Calculated properties

Within rev-vdW-DF2//r2SCAN+rVV10, the reaction Ge-H* + Si2Cl6 → Ge-Cl* + SiH(SiCl3)Cl2 (ligand's swap with surface hydrogen; SiCl3 = trichlorosilyl) on Ge(100)-(2×1), with one H on each dimer atom (1.28 nm² cell) (remark: not checked against measurements) is found to have an adsorption energy before reaction (negative if bound) of -0.44 eV, an E(separated products) − E(separated reactants) of 0.10 eV, an E_rxn with the gaseous product still adsorbed, relative to the separated reactants of -0.33 eV and a desorption energy of the gas-phase product of 0.43 eV.
The reaction O-H* + Mg(EtCp)2 → O-Mg(EtCp)* + EtCpH (first ligand exchange) on α-cristobalite SiO2(101) at a hydroxyl coverage of 4.9 nm⁻² (one OH per silanol Si) (1.63 nm² supercell) was studied in r2SCAN+rVV10 (remark: not checked against measurements; a ligand has slipped in that state), where its reactant adsorption energy (negative if bound) equals -1.03 eV.
Within r2SCAN+rVV10, the reaction In(CH3)3(g) → In(CH3)2* + CH3* (dissociative adsorption; the two halves go to the two atoms of one dimer) at whichever two nearby dimer atoms give the lowest path (bare Si and bare Si) on Si (001) 2x1 (clean surface) (2.36 nm² supercell) (remark: not checked against measurements) is found to have a reactant adsorption energy (negative if bound) of -0.95 eV.
The etch step Cl2(g) → Cl (on 1 Al) + Cl (on 1 O), with the surface's Al-O formed (Cl2 breaking its Cl-Cl bond) on bare amorphous Al2O3 (1.11 nm² cell) was studied in HSE06-D3(BJ)//r2SCAN+rVV10 (remark: not checked against measurements; one patch of a glass that a learned potential made), where its reactant adsorption energy (negative if bound) equals -0.54 eV and its energy of reaction (infinitely separated reactants to product) equals -0.26 eV.
Within ωB97M-V//r2SCAN+rVV10, the etch step (*N)SiF3 + CF4(g) → *N(CF3) + SiF4(g) (CF4 breaking the last Si-N back bond; once the site has reacted with 2 HF; the site also has a dative bond) on β-Si3N4(0001) with 6.0 × 10^14 cm⁻² NH2 and 6.0 × 10^14 cm⁻² NH (1.50 nm² surface cell) (remark: not checked against measurements; the reference surface relaxed to a lower form) is found to have an adsorption energy before reaction (negative if bound) of -0.20 eV and an energy of reaction between the separated reactants and the separated products of -0.27 eV.